Crystal  Symmetry  Case  Method  Remark  Result
ZrC  Fm$\bar{3}$m, No. 225  vacancy-mediated migration of Mo, substitutional on the Zr site, paired with a Zr vacancy, chemical potentials limited by the elemental phases or spontaneous vacancy formation, competing compounds neglected  RPBE on r2SCAN geometries  the same calculation in r2SCAN missed its lab check; a lower path may be missing; diffusion in real samples may be far faster  Q with thermal equilibrium vacancies (Zr-rich limit) 11.10 eV; Q with thermal equilibrium vacancies (C-rich limit) 10.22 eV
VN  P$\bar{6}$m2, No. 187  vacancy-mediated migration of Pd, substitutional on the N site, paired with a N vacancy, chemical potentials limited by the elemental phases or spontaneous vacancy formation, competing compounds neglected  optB86b-vdW on r2SCAN geometries  the same calculation in r2SCAN missed its lab check; an upper bound; diffusion in real samples may be far faster  Q with thermal equilibrium vacancies (V-rich limit) 3.41 eV; Q with thermal equilibrium vacancies (N-rich limit) 6.14 eV
TaN  P$\bar{6}$2m, No. 189  vacancy-mediated migration of Be, substitutional on the Ta site, paired with a Ta vacancy, chemical potentials limited by the elemental phases or spontaneous vacancy formation, competing compounds neglected  DFT (r2SCAN)  this method missed its lab check; may not be converged with the cell's size; diffusion in real samples may be far faster  Q with thermal equilibrium vacancies (Ta-rich limit) 7.09 eV; Q with thermal equilibrium vacancies (N-rich limit) 4.39 eV
Re  P6$_3$/mmc, No. 194  vacancy-mediated migration of K, substituting for Re, as a complex with a vacant Re site  PBEsol on r2SCAN geometries  the same calculation in r2SCAN missed its lab check on differences between solutes; may not be converged with the cell's size  diffusion activation energy at the equilibrium vacancy concentration 4.08 eV; Q at fixed vacancy concentration 0.59 eV
ScAl  Pm$\bar{3}$m, No. 221  vacancy-mediated migration of Na, substitutional on the Al site, paired with an Al vacancy, chemical potentials limited by the elemental phases or spontaneous vacancy formation, competing compounds neglected  optB86b-vdW on r2SCAN geometries  the same calculation in r2SCAN missed its lab check; the whole cell distorts, so it may depend on the cell's size; an upper bound; diffusion in real samples may be far faster  Q with thermal equilibrium vacancies (Sc-rich limit) 3.15 eV; Q with thermal equilibrium vacancies (Al-rich limit) 4.10 eV
RuSi  Pm-3m  Ni migration by the vacancy mechanism, on Ru's site, paired with a vacancy of Ru, rich limits set by the pure elements or spontaneous vacancies, ignoring other compounds  optB86b-vdW on r2SCAN geometries  the same calculation in r2SCAN missed its lab check; an upper bound; diffusion in real samples may be far faster  Q with thermal equilibrium vacancies (Ru-rich limit) 4.49 eV; Q with thermal equilibrium vacancies (Si-rich limit) 3.89 eV
NbAl3  I4/mmm  Sc migration by the vacancy mechanism, on Al's site, paired with a vacancy of Al, rich limits set by the pure elements or spontaneous vacancies, ignoring other compounds  DFT (r2SCAN)  this method missed its lab check; diffusion in real samples may be far faster  Q with thermal equilibrium vacancies (Nb-rich limit) 3.12 eV; Q with thermal equilibrium vacancies (Al-rich limit) 3.76 eV
TaSi$_2$  P6$_2$22, No. 180  vacancy-mediated migration of Cd, substitutional on the Si site, paired with a Si vacancy, chemical potentials limited by the elemental phases or spontaneous vacancy formation, competing compounds neglected  optB86b-vdW on r2SCAN geometries  the same calculation in r2SCAN missed its lab check; diffusion in real samples may be far faster  Q with thermal equilibrium vacancies (Ta-rich limit) 2.09 eV; Q with thermal equilibrium vacancies (Si-rich limit) 2.77 eV
MoSi$_2$  I4/mmm, No. 139  vacancy-mediated migration of Mg, substitutional on the Si site, paired with a Si vacancy, chemical potentials limited by the elemental phases or spontaneous vacancy formation, competing compounds neglected  optB86b-vdW on r2SCAN geometries  the same calculation in r2SCAN missed its lab check; may not be converged with the cell's size; diffusion in real samples may be far faster  Q with thermal equilibrium vacancies (Mo-rich limit) 2.43 eV; Q with thermal equilibrium vacancies (Si-rich limit) 3.12 eV
IrO2  P42/mnm  Au migration by the vacancy mechanism, on Ir's site, paired with a vacancy of Ir, rich limits set by the pure elements or spontaneous vacancies, ignoring other compounds  optB86b-vdW on r2SCAN geometries  the same calculation in r2SCAN missed its lab check; a structure wasn't relaxed in its final electronic state; diffusion in real samples may be far faster  Q with thermal equilibrium vacancies (Ir-rich limit) 7.24 eV; Q with thermal equilibrium vacancies (O-rich limit) 4.40 eV
IrSi  Pnma, No. 62  vacancy-mediated migration of Rh, Ir-substitutional, in a pair with V_Ir, axes chosen so that c > a > b, rich limits at Δμ$_i$ = 0 or zero vacancy formation energy, whichever is reached first, without other compounds  RPBE on r2SCAN geometries  the same calculation in r2SCAN missed its lab check; an upper bound; diffusion in real samples may be far faster  Q with thermal equilibrium vacancies (Ir-rich limit) 4.20 eV; Q with thermal equilibrium vacancies (Si-rich limit) 2.87 eV
Mo3Al  Pm-3n  Y migration by the vacancy mechanism, on Mo's site, paired with a vacancy of Mo, rich limits set by the pure elements or spontaneous vacancies, ignoring other compounds  optB86b-vdW on r2SCAN geometries  the same calculation in r2SCAN missed its lab check; diffusion in real samples may be far faster  Q with thermal equilibrium vacancies (Mo-rich limit) 6.02 eV; Q with thermal equilibrium vacancies (Al-rich limit) 5.72 eV